DFT results

Formula & System & Functional & Remark & Result \\
\hline
amorphous InGaZnO4 of low density (5.53 g/cm³) & O atom (neighbours Ga at 1.88 Å (which has 4 O), Zn at 2.00 Å (4 O), Zn at 2.13 Å (4 O), In at 2.26 Å (4 O); 3.31 Å from the defect) at an O vacancy (charge +1; the missing O was bonded to 2 In and 1 Ga; nearest metals In at 1.9 Å, In at 2.2 Å, Ga at 2.9 Å, Ga at 3.2 Å and Zn at 3.2 Å) & r²SCAN & a learned potential made the glass; this form is never the stable one in HSE06 & N$_{s}$↑ − N$_{s}$↓ in the atom's PAW sphere 0.006 electrons; p contribution to the atom's net spin in its projector augmented-wave (PAW) sphere 0.060 electrons \\
the reaction AlH2(Me-amd)* → AlH2* + Me-amd* on Rh(111) & Me-amd: N,N'-dimethylacetamidinate & RPBE//rev-vdW-DF2 & - & E$_{TS}$ relative to the gas-phase reactant -1.12 eV \\
ruthenium (0001) bearing a complete H adlayer in the fcc positions & surface Ru atom (bonded to 4 H and 9 Ru; 0.1 Å above the adsorbate-free surface's top heavy atom) beside intact adsorbed O2, adsorbed at an areal density of 0.99/nm² & r²SCAN on r²SCAN+rVV10 geometries & at best metastable, as a reacted form is lower; a bond of the surface opens & Bader charge on Ru in the ground state 0.18 e; Q$_{Bader}$ of Ru (final state, incl. core-hole charge) -0.17 e \\
product complex of the gas-phase reaction HN(CH3)2 + Si(OH)3(Si(OH)3) → SiH(OH)3 + Si(OH)3(N(CH3)2) & singlet; second reactant: a molecular model of an oxygen vacancy, which is an Si-Si bond; surface modeled: silica & ωB97X-D3(BJ) & - & distance between the Si and N atoms that become bonded in the reaction 1.70 Å; Mayer bond order of the Si–N bond formed in the reaction 1.13 \\
polar orthorhombic (Pca21) Hf0.5Zr0.5O2 with Lu on 12.5% of the cation sites and Nb on 12.5% of the cation sites & stress-free, one quasi-random Hf12Zr12Lu4Nb4O64 cell, uniform polarization reversal with oxygen crossing the cation planes, through Pbcm & HSE06 on r²SCAN+rVV10 geometries & - & computed band-gap energy (at the transition state) 4.5 eV \\
unmodified copper (111) & ordered monolayer of the sulfonic acid C18H38O3S (R-SO3H → RSO3* + ½ H2, R = octadecyl), coverage 3.64 molecules nm⁻², 1 per surface cell & optB88-vdW on rev-vdW-DF2 geometries & not checked against measurements; noisy by about 0.05 eV & work function of the bare surface 5.10 eV \\
2H-MoS2 (P63/mmc) with Ta on 2% of the Mo sites (3.7×10²⁰ cm⁻³) & bulk layered crystal, periodic array of neutral dopants, at the undoped r2SCAN+rVV10 lattice, no spin-orbit coupling & r²SCAN on r²SCAN+rVV10 geometries & not checked against measurements & relative band velocity at E$_{F}$ (doped/undoped, with the dopant-array band-folding correction) 0.98; retained spectral weight (unfolded band, Fermi surface) 88 %; site-projected band weight on Ta (Fermi surface) 2.9 %; projected weight of the undoped band on the atom to be replaced, at the Fermi surface 1.4 % \\
Hf(NEtMe)4 adsorbed on hydroxylated monoclinic ZrO2(-111), with 4.5 bridging OH per nm² & molecularly adsorbed at 0.75 per nm² & r²SCAN+rVV10 & at best metastable, as a reacted form is lower in r2SCAN+rVV10; a bond of the surface opens & E$_{def}$,surf 1.35 eV; adsorbate deformation energy 3.03 eV; interaction energy of adsorbate and substrate frozen in their adsorbed geometries -6.48 eV; E$_{c}$^nl contribution to E$_{ads}$ -1.27 eV \\
bare Mo(110) & reaction [CH3O3S]* + MoO2Cl2 → Cl* + [CH3O3S]MoO2Cl* at a full inhibitor layer of methanesulfonic acid (bound by MeSO3H → CH3SO3* + ½ H2; 5.9 per nm²), 1.54 nm² cell & rev-vdW-DF2//r²SCAN+rVV10 & not checked against measurements; the top may be a constrained point on the way into the layer & transition-state energy referenced to the reactants at infinite separation 1.17 eV; ΔE‡ (from the adsorbed state) 1.95 eV \\
amorphous ternary oxide containing indium and gallium in a mole ratio of 1 to 2 & O atom (bonded to 1 In and 2 Ga at 1.84 to 2.10 Å), no defects, quench #1 & r²SCAN & such values missed their lab check; a learned potential made the glass & C_Q(¹⁷O) 4.34 MHz; EFG asymmetry parameter η 0.84 \\
P42/nmc tetragonal modification of Hf$_{0.5}$Zr$_{0.5}$O$_{2}$ & Hf$_{16}$Zr$_{16}$O$_{64}$ SQS supercell, one configuration, matched to the polar phase's (001) plane at -2% biaxial strain, own lowest-energy orientation & DFT-LDA & not checked against measurements & smallest pseudocubic lattice constant 4.897 Å; intermediate pseudocubic lattice parameter 5.094 Å; maximum pseudocubic lattice parameter 5.125 Å \\
the reaction Ti(CH3CH(CH2)CH3)(CH3)Cl2* → Ti(CH3C(CH2)CH3)(CH3)Cl2* + H* on Al-terminated Al3Ti(110) & - & harmonic transition-state theory on r²SCAN+rVV10//rev-vdW-DF2 & the same calculation in rev-vdW-DF2 missed its lab check on barriers; may include the slab's own magnetism; further bonds break past the saddle & lg(k$_{fwd}$/s⁻¹) at 200 °C 5.2; lg(k$_{fwd}$/s⁻¹) at 300 °C 6.6; lg(k$_{fwd}$/s⁻¹) at 400 °C 7.6; log10(k$_{rev}$/s⁻¹) at 300 °C, per site at unit coverages 9.9 \\
hydrogenated amorphous SiC with 42 atomic percent hydrogen (simulated as Si$_{40}$C$_{44}$H$_{60}$) & reaction Si-CH3 + H2 → Si-H + CH4 of one molecule with one Si-CH3 bond, at a representative 1.88 Å Si–C bond, with the attacked Si coordinated by 4 C, and the leaving C by 3 H and 1 Si at 109°, 112° and 113° to that bond & transition-state theory on r²SCAN+rVV10 & not checked against measurements; the glass is a bond-switching model; other bonds change too; no tunnelling or back reaction & log10 of the attempt frequency in s⁻¹ at 25 °C, including the zero-point energy factor 11.8; lg k at 400 °C (rate constant k in s⁻¹, reactant molecule already beside the bond) -8.7; log10 of the rate in s⁻¹, normalized per bond, at the equilibrium gas loading for 1 bar and 400 °C -15.7; log10 of the attempt frequency in s⁻¹ at 400 °C, including the zero-point energy factor 11.7; lg k at 900 °C (rate constant k in s⁻¹, reactant molecule already beside the bond) -0.2; log10 of the rate in s⁻¹, normalized per bond, at the equilibrium gas loading for 1 bar and 900 °C -6.2 \\
H2 adsorbed on Ir(111) precovered with 1.9 CH2CHCH2 per nm² & 1.03 nm² cell & optB88-vdW//rev-vdW-DF2 & the same calculation in rev-vdW-DF2 missed its lab check on clean surfaces & binding energy to the surface (negative if bound) -0.10 eV; change in E$_{ads}$ with respect to the pristine surface (positive = less strongly bound) -0.04 eV \\
electron-induced heterolytic cleavage NbF$_{5}$(C$_{2}$H$_{4}$) → NbF$_{4}$(C$_{2}$H$_{4}$)⁺ + F⁻ in the gas phase & - & r²SCAN-D4//ωB97X-D3(BJ) & not checked against measurements & thermochemical reaction threshold ΔE(0 K) 9.56 eV \\
polar orthorhombic (Pca21) HfO$_{2}$ with Ca on 6.25% of the cation sites and Mo on 6.25% of the cation sites & fully relaxed, one Hf$_{28}$Ca$_{2}$Mo$_{2}$O$_{64}$ SQS, uniform shift-across (SA) switching path through Pbcm, O passing through the cation planes & HSE06 on r²SCAN+rVV10 geometries & not checked against measurements & energy barrier for polarization reversal 171.9 meV per formula unit \\